Computed values

1. diamond-cubic Ge, O in an interstitial position (O$_{i}$), at the measured lattice, charge 0, atom: Ge with 1 O at 1.79 Å and 3 Ge at 2.42 to 2.43 Å, 1.8 Å from the defect: PBEsol ΔSCF on r2SCAN geometries (remark: such values missed their lab check; one k-point can split like atoms by about 0.3 eV; it made Ge-O's shifts about four times too small; r2SCAN's shift here is over 25% off that measured for like bonds) core-level Ge 2p binding-energy shift (relative to the perfect crystal) 0.17 eV
2. Pd13Tl9 (P-3m1), r2SCAN structure: r2SCAN with spin–orbit coupling + Boltzmann transport with a constant relaxation time (remark: the same calculation in r2SCAN missed its lab check on Hall coefficients for a constant mean free path; a component's sign depends on the scattering that is assumed) ordinary weak-field Hall coefficient at 295 K (negative if electron-like) (field along a) -3.05 ×10⁻¹⁰ m³/C, ordinary weak-field Hall coefficient at 295 K (negative if electron-like) (field along c) -0.516 ×10⁻¹⁰ m³/C, ordinary weak-field Hall coefficient at 295 K (negative if electron-like) (averaged over directions) -2.20 ×10⁻¹⁰ m³/C
3. 0.25 ML O(hcp)/Ru(0001)-(2×2), surface Ru atom (bonded to 9 Ru, and to C of the adsorbate; 1.2 Å below the adsorbate-free surface's top heavy atom; one of 2 alike) beside reacted GaMe3 (split into CH3Ga (on Ru) and 2 × CH3 (on Ru)), adsorbed at a surface density of 0.99 × 10¹⁴ per cm²: r2SCAN on r2SCAN+rVV10 geometries (remark: other products may be lower) Bader charge of Ru (ground state) 0.14 e, Bader charge of Ru (with the core hole, counting its charge) -0.20 e
4. missing oxygen atom in an amorphous InGaZnO$_{4}$ network quenched at 3 K/ps, site-averaged value: HSE06 (relaxed in HSE06) (remark: a learned potential made the glass; not checked against measurements; the RPA puts such levels lower in energy; leaves out sites that trap nothing, so probably too deep for the whole film; some of its traps are shallow in r2SCAN, and may ionise in a larger cell) transition level below conduction band (+2/0) -0.06 eV, transition level below conduction band (+2/0, after any downhill hop at each charge) -0.19 eV, transition level below conduction band (+2/0, with both charges kept at one site) 0.17 eV
5. ZrRhGa (P-62m), geometry optimized at the r²SCAN level: HSE06 + Boltzmann transport with a constant mean free path (remark: the same calculation in r2SCAN missed its lab check; so anisotropic that a polycrystal's value can lie far from the mean) apparent carrier density from the size of the mean Hall coefficient at 295 K 4.09 ×10²² cm⁻³, Hall mobility at 295 K per nm of mean free path 0.844 cm²/(V s)
6. monoclinic HfO$_{2}$, complex of N substituting for O and Sr substituting for Hf (N$_{O}$–Sr$_{Hf}$), charge +3, at a 3-fold site of O, C1 symmetry, local vibrational mode: the 2nd highest of 2, mainly a stretch of O-N: r2SCAN share of the mode's kinetic energy (on the defect's N) 0.59, share of the mode's kinetic energy (on an O 1.28 Å from the defect's N) 0.38, share of the mode's kinetic energy (on an O 1.25 Å from the defect's N) 0.02
7. gas-phase reaction CH2CHNCH2 → CH2CNCH2 + H: RPBE//PBE0-D3(BJ) (remark: not checked against measurements) reaction enthalpy at 298 K 360.6 kJ/mol
8. gaseous GeEt2, name: diethylgermanium: ωB97M-V without VV10//ωB97X-D3(BJ) (remark: not checked against measurements) mean static electronic polarizability 13.4 Å³
9. gas-phase dissociation ZrCl3(NMe2) → ZrCl2(NMe2) + Cl: B2GP-PLYP-D3(BJ)//ωB97X-D3(BJ) (remark: not checked against measurements) bond dissociation energy at 0 K 5.06 eV
10. amorphous In-Ga-Zn oxide (In:Ga:Zn = 2:3:1), O atom (of a hydroxyl; neighbours Ga at 1.86 Å (which has 4 O), Ga at 2.18 Å (5 O); H at 0.990 Å; 0.99 Å from the defect) at interstitial H (charge -1; as a hydroxyl; nearest metals Ga at 2.5 Å, Ga at 2.6 Å, Ga at 2.6 Å, In at 2.9 Å and In at 2.9 Å): HSE06 ΔSCF on r2SCAN geometries (remark: a learned potential made the glass; it may ionize in a larger cell; metals trap two of the electrons, and in HSE06 such forms are almost never as stable as charge +1; without the cell's charged background, about 0.2 eV higher per unit of positive charge) core-level O 1s binding-energy shift (relative to its element's mean in the defect-free film) 0.70 eV
11. gas-phase dissociation InCpMe2 → InCpMe + CH3: r2SCAN-D4//ωB97X-D3(BJ) (remark: not checked against measurements) bond dissociation energy at 0 K 2.22 eV
12. a-Si$_{2}$N$_{2}$O with mixed termination (1.7 NH$_{2}$ + 3.4 OH + 3.4 NH per nm²), reaction O-H* + PCl3 → O-PCl2* + HCl, supercell area of 1.18 nm²: ωB97M-V//r2SCAN+rVV10 (remark: not checked against measurements; its edge-sharing tetrahedra may be unusually reactive; one patch of a glass that a learned potential made; the adsorbed by-product has given its proton to another atom; the slab has a lower form) reaction energy (from the separated reactants to the adsorbed products) -1.35 eV, desorption energy of the gaseous product 0.89 eV
13. ordered Hf$_{0.5}$Zr$_{0.5}$O$_{2}$ (Cmmm), Si substituting for O (Si$_{O}$), occupying the 4g lattice site, which has 1 hafnium and 2 zirconium nearest neighbours at 2.10 Å on average: G0W0 from r2SCAN + r2SCAN relaxation energies (remark: the host's gap may be too narrow; not converged with the cell's size; not checked against measurements) transition level above valence band (+4/0) 4.30 eV
14. clean C54-TiSi$_{2}$(001), reaction Hf(NMe2)4 → C8H23HfN4* + H* (by C-H scission; Hf(NMe2)4 = tetrakis(dimethylamido)hafnium) at a full inhibitor layer of butanal (bound by butanal → C4H7O* + H*; 3.8 per nm²), less one molecule per cell,, supercell area of 1.57 nm²: r2SCAN+rVV10 (remark: the inhibitors move aside, over an unknown barrier; the slab has a lower form) Bader charge of the reacting Ti atom at the transition state 1.24 e, Bader charge of the reacting Si atom at the transition state -0.56 e, Bader charge of the reacting C atom at the transition state 0.59 e, Bader charge of the reacting H atom at the transition state -0.37 e
15. aqueous conversion of [Zn(C2H3O3)(H2O)4]⁺ (octahedral, singlet, ligand bound by 1 alcohol OH and 1 carboxyl O, protonated at coordinated alcohol O) to [Zn(C2H3O3)(H2O)3]⁺ (trigonal bipyramidal, singlet, ligand bound by 1 alcohol OH and 1 carboxyl O, protonated at coordinated alcohol O), balanced by liquid water; ligand, in any protonation state: glycolate: PBE0-D3(BJ)/SMD//B3LYP-D4 with no outer waters (remark: not checked against measurements) standard Gibbs energy change at 25 °C 2.5 kJ/mol
16. Ni$_{2}$Al$_{3}$ (P-3m1), F substituting for Al in an off-center position, crystallographic position 2d, occupied by Al in the ideal crystal: PBEsol + defect scattering theory (remark: not checked against measurements) residual resistivity in the dilute limit (averaged over directions) 25.9 μΩ cm per at.%
17. one Pd atom on free-standing pristine monolayer 1H-MoSe2, at the transition state for passing through: r2SCAN+rVV10 deformation energy of the sheet 5.47 eV
18. gas-phase reaction Cd(NEt2)2 → CdH(NEt2) + EtN=CHMe: transition-state theory on PBE0-D3(BJ) (remark: not checked against measurements) log10 of the high-pressure rate constant in s⁻¹ (200 °C) -6.2, log10 of the high-pressure rate constant in s⁻¹ (300 °C) -2.8, log10 of the high-pressure rate constant in s⁻¹ (400 °C) -0.4
19. SiHCl$_{3}$ adsorbed on the O-precovered (7.7 nm⁻²), Co/Si-terminated CoSi(100) surface, A = 1.17 nm²: rev-vdW-DF2 (remark: the surface itself rearranges; the layer rearranges into a lower form than its reference; an adsorbed state may be short-lived; it may split as it lands; the layer has a lower arrangement that the search missed) shortest bond from adsorbate Cl to surface Co 2.35 Å, longest Cl-Si bond length within the adsorbate 2.11 Å, Si-H bond length within the adsorbate 1.48 Å
20. Co atom at an interstitial site inside a suspended 1T-PtSe$_{2}$ monolayer: HSE06 (remark: such sites, shapes and spins missed their lab check) distance from the Co atom to its nearest neighbour, Se (charge +1) 2.43 Å, Bader charge of the Co atom (charge +1) 0.88 e, net spin moment (charge 0) 3 μB, distance from the Co atom to its nearest neighbour, Se (charge 0) 2.43 Å, Bader charge of the Co atom (charge 0) 0.88 e, distance from the Co atom to its nearest neighbour, Se (charge -1) 2.43 Å
21. bare TiN(100), ordered monolayer of the thiol C2H6S (R-SH → RS* + ½ H2, R = ethyl), 3.74 molecules per nm², 1 per cell: optB88-vdW on rev-vdW-DF2 geometries (remark: this kind of calculation missed its lab check; such changes were mostly too negative; noisy by about 0.05 eV) change in work function on coating 0.88 eV
22. an isolated pair of neutral V and Ru atoms, lowest electronic state found, relative to the separate atoms: scalar-relativistic LDA (remark: not checked against measurements) interaction energy (1.2 Å apart) 26.39 eV, interaction energy (1.3 Å apart) 11.23 eV, interaction energy (1.4 Å apart) 2.274 eV, interaction energy (1.5 Å apart) -2.781 eV, interaction energy (1.6 Å apart) -5.434 eV, interaction energy (1.8 Å apart) -6.941 eV
23. clean NiAl(110), C atom (bonded to H, O and 2 C) of intact adsorbed AlMe2(OiPr), adsorbed at a surface density of 1.08 × 10¹⁴ per cm²: PBEsol ΔSCF on r2SCAN+rVV10 geometries (remark: not checked against measurements) core-level C 1s binding-energy shift (relative to C bonded to H, O and 2 C in gaseous AlMe2(OiPr), after adding the adsorbate-free surface's work function) -1.01 eV
24. isolated Hg⁰–Hg⁰ atom pair, ΔE = E$_{pair}$ − ΣE_atom, lowest electronic state identified: scalar-relativistic r2SCAN (remark: not checked against measurements) interaction energy (1 Å apart) 396.7 eV, interaction energy (1.1 Å apart) 257.4 eV, interaction energy (1.2 Å apart) 168.4 eV, interaction energy (1.3 Å apart) 111.9 eV, interaction energy (1.4 Å apart) 75.19 eV, interaction energy (1.5 Å apart) 50.10 eV